[HISS] GaInNSb(100) surface (Pmn2₁), slab thickness = 5.7 Å (remark: doubtful: this k-mesh is coarse for a metal): E_vac − E_CBM = 4.07 eV
[DFT-PBEsol] CdO (cadmium oxide) (I4/mcm), (110) face, slab thickness = 10.8 Å: E_vac − E_CBM = 4.81 eV
[LDA+U] Cr₂Ta₂O₁₁ (R3̄m), free-standing 2D crystal, 1 monolayer: E_vac − E_CBM = 6.57 eV
[DFT-PBEsol] CaZnAs (C2/m), (010) surface, 4.2 Å film: E_vac − E_CBM = 2.93 eV
[DFT-PBEsol] AlGa₃BAs₅(010) surface (Cm), slab thickness = 7.7 Å: E_vac − E_CBM = 4.29 eV
[DFT (r2SCAN)] AuK₅Cl₄(110) surface (C2/m), slab thickness = 12.6 Å: E_vac − E_CBM = 1.35 eV
[rVV10] AsS₂ (C2), free-standing 2D crystal, 3L: E_vac − E_CBM = 3.99 eV
[DFT-PBEsol] RbNaO (P4/nmm), (100) surface, 6.1 Å film: E_vac − E_CBM = 1.54 eV
[HLE17] InCaBr₃(010) surface (Cmcm), slab thickness = 13.8 Å: E_vac − E_CBM = 3.31 eV
[DFT-PBEsol] RhKRb₂Cl₆(112̄0) surface (P3̄m1), slab thickness = 10.5 Å: E_vac − E_CBM = 4.07 eV
[DFT (r2SCAN)] Ba₂CaWO₆ (barium calcium tungstate) (Fm3̄m), (110) face, slab thickness = 11.8 Å: E_vac − E_CBM = 2.08 eV
[DFT-PBEsol] AgLiC₂(112̄0) surface (P6̄m2), slab thickness = 3.8 Å: E_vac − E_CBM = 3.74 eV